Calculated properties

| formula | space group | case | theory | remark | formation energy [eV/atom] |
|---|---|---|---|---|---|
| cubic Mn₃Ir | Pm3̄m, cubic | - | HSE | doubtful: it includes the strain energy of another functional's geometry | 0.70 |
| tetragonal TiIrAl₂ | I4̄m2, tetragonal | - | r²SCAN+SOC | doubtful: it includes the strain energy of another functional's geometry | -0.72 |
| orthorhombic In₄PAsSb₂ | Amm2, orthorhombic | - | LAK | - | -0.35 |
| tetragonal BaFe₂Si₂ | I4/mmm, tetragonal | - | HSE | doubtful: it includes the strain energy of another functional's geometry | 0.22 |
| Sn2S3 | P21/m | sheet, 1 layer | PET-OMat-S (machine-learned potential) | doubtful: it includes the strain energy of another functional's geometry | -0.34 |
| monoclinic Hf₅TiN₅ | C2/m, monoclinic | - | r²SCAN | - | -1.72 |
| triclinic Pd₄Se₂Te₃S₃ | P1, triclinic | - | rVV10 | - | -0.26 |
| CaMg3Cu3 | P63/m | - | r²SCAN | - | -0.04 |